Within r2SCAN, the (100) surface of Na2AgIn3 (Pmm2) is found to have an adsorption energy of whole N2 in r2SCAN of -0.13 eV.
ordered Hf<sub>0.5</sub>Ti<sub>0.5</sub>N(10-14) (#166) was studied in r2SCAN, where its adsorption energy of whole N2 in r2SCAN equals -0.53 eV.
Within r2SCAN, the (001) surface of CaFe2P2 (I4/mmm) is found to have an adsorption energy of whole N2 in r2SCAN of -0.27 eV.
Within r2SCAN, the (10-14) surface of Tm2GeTe (R-3m) is found to have an adsorption energy of whole N2 in r2SCAN of -0.73 eV.
Sr<sub>7</sub>Ge<sub>3</sub>O<sub>2</sub>(0 1 0) (#65) was studied in r2SCAN, where its adsorption energy of whole N2 in r2SCAN equals -0.19 eV.
Within r2SCAN, Zr<sub>4</sub>BN<sub>3</sub>(1 0 0) (#221) is found to have an adsorption energy of whole N2 in r2SCAN of -0.34 eV.
The (101) surface of Y11Ge10 (I4/mmm) was studied in r2SCAN, where its adsorption energy of whole N2 in r2SCAN equals -1.98 eV.
Within r2SCAN, hexagonal close-packed yttrium(0001) is found to have an adsorption energy of whole N2 in r2SCAN of -2.85 eV.
Within r2SCAN, the (111) surface of NiB (Cmcm) is found to have an adsorption energy of whole N2 in r2SCAN of -0.14 eV.
Within r2SCAN, the (001) surface of Hf4MnZn3 (P4/mmm) is found to have an adsorption energy of whole N2 in r2SCAN of -3.19 eV.
SmMgPt(11-20) (#189) was studied in r2SCAN, where its adsorption energy of whole N2 in r2SCAN equals -1.42 eV.
Co<sub>2</sub>NbGa(1 1 1) (#123) was studied in r2SCAN, where its adsorption energy of whole N2 in r2SCAN equals -0.68 eV.
The (131) surface of C54 TiGe2 (Fddd) was studied in r2SCAN, where its adsorption energy of whole N2 in r2SCAN equals -0.73 eV.
The (010) surface of Cu4Al3 (Pm) was studied in r2SCAN, where its adsorption energy of whole N2 in r2SCAN equals -0.48 eV.
Within r2SCAN, Zr<sub>5</sub>Te<sub>4</sub>(1 1 0) (#87) is found to have an adsorption energy of whole N2 in r2SCAN of -0.57 eV.
RhAsPo(1 0 0) (#198) was studied in r2SCAN, where its adsorption energy of whole N2 in r2SCAN equals -0.38 eV.
HoRh<sub>4</sub>Si<sub>2</sub>(4 1 0) (#62) was studied in r2SCAN, where its adsorption energy of whole N2 in r2SCAN equals -1.00 eV.
antiperovskite Sc<sub>3</sub>InN(1 0 0) was studied in r2SCAN, where its adsorption energy of whole N2 in r2SCAN equals -3.89 eV.
Within r2SCAN, Lu<sub>2</sub>Zn<sub>17</sub>(0001) (#166) is found to have an adsorption energy of whole N2 in r2SCAN of -0.51 eV.
Within r2SCAN, Co<sub>4</sub>Al<sub>3</sub>Ge(0 0 1) (#47) is found to have an adsorption energy of whole N2 in r2SCAN of -0.80 eV.
MnFeGa<sub>2</sub>(1 1 1) (#123) was studied in r2SCAN, where its adsorption energy of whole N2 in r2SCAN equals -0.23 eV.
Within r2SCAN, Y<sub>5</sub>Si<sub>4</sub>(1 0 0) (#14) is found to have an adsorption energy of whole N2 in r2SCAN of -1.19 eV.
Within r2SCAN, Zr<sub>2</sub>InN(10-10) (#194) is found to have an adsorption energy of whole N2 in r2SCAN of -0.78 eV.
Within r2SCAN, zirconium diphosphide(1 0 2) (#62) is found to have an adsorption energy of whole N2 in r2SCAN of -0.53 eV.